Simulation summary

rev-vdW-DF2 run on hydroxylated monoclinic HfO2(-111) with terminal and bridging OH densities of 2.3 and 2.3 nm⁻² respectively, band of the symmetric C-H stretch of CH2 bonded to Al and C (one mode per cell) at the reacting site after the step O-H* + AlEt3 → O-AlEt2* + C2H6, cell covering 1.3 square nanometres (remark: not checked against measurements; the product may have lower forms) finished: IIR per cell (E ⊥ surface) = 7.5 km/mol
HSE06-D3(BJ)//r2SCAN+rVV10 with a ωB97M-V cluster correction run on H-terminated Ge(100)-(2×1) (one H per dimer atom), etch step (*Ge)2GeBr2 → the surface without it + GeBr2(g) (GeBr2 leaving; once the site has reacted with 1 HBr), computational cell spanning 1.28 nm² in the surface plane (remark: r2SCAN+rVV10 missed its lab check on barriers; a lower path may exist; no saddle was found) finished: kinetic barrier = 2.91 eV
rev-vdW-DF2 run on (101) surface of α-cristobalite SiO2 with 4.9 Q³ silanols/nm², band of the bend of OH bonded to Mg and Si (the higher in wavenumber of 2 such; one mode per cell) at the reacting site after the step Mg-O-H* + HfCl4 → Mg-O-HfCl3* + HCl (earlier: MgCp2 binds at O-H and loses Cp as CpH, then H2O replaces the grafted group's Cp with OH, releasing CpH), cell covering 1.6 square nanometres (remark: not checked against measurements; the product may have lower forms) finished: IIR per cell (E ⊥ surface) = 2.9 km/mol
rev-vdW-DF2 run on dissociation of adsorbed HI into adsorbed H and I on Ru(0001) with 6.9 preadsorbed Cl atoms per nm², 1.02 nm² of surface per periodic cell (remark: this method missed its lab check on clean surfaces' barriers; any barrier to entering the layer is left out) finished: energy of the activated complex relative to the reactant in the gas phase = -0.11 eV
HSE06 + transition-state theory with r2SCAN prefactors run on interstitial H in amorphous In-Ga-Zn oxide (In:Ga:Zn = 1:1:4), 156-atom sample no. 2 (remark: a learned potential made the glass; the activation energy is too high, to judge by measurements) finished: Ea from an Arrhenius fit of the defect diffusivity over 100–400 °C, charge state +1 = 1.15 eV, log10 of the pre-exponential factor of the diffusion coefficient in cm²/s, q = +1, from 100 to 400 °C = -1.5
PBE0-D3(BJ)//ωB97X-D3(BJ) run on reactant complex of the gas-phase abstraction Rh(EtCp)(CO)2 + F → Rh(cyclo[C(CH2CH2)CHCHCHCH])(CO)2 + HF, multiplicity: doublet (remark: not checked against measurements) finished: enthalpy change from the free reactants at 298 K = -180.9 kJ/mol
optB88-vdW//rev-vdW-DF2 run on RuCl2(CO)3 adsorbate on RuSi(110) in the CsCl structure, terminated by both Ru and Si, carrying 4.1 preadsorbed I per nm², 0.97 nm² of surface per periodic cell (remark: the same calculation in rev-vdW-DF2 missed its lab check on clean surfaces) finished: adsorption energy E_ads (negative = bound) = -1.94 eV
r2SCAN+rVV10 on rev-vdW-DF2 geometries run on 4H-SiC(0001), with one OH on each top Si atom, ordered monolayer of the silanetriol C7H10O3Si (O-H* + R-Si(OH)3 → O-Si(OH)2R* + H2O, R = benzyl) (remark: not checked against measurements; on the hexagonally stacked one of this polytype's two terraces; the silanes aren't cross-linked; a small difference, which magnifies errors) finished: differential reaction energy per molecule from 3.49 to 4.07 molecules/nm² (negative = favorable) = -0.2 eV, differential reaction energy per molecule from 4.07 to 4.88 molecules/nm² (negative = favorable) = 3.3 eV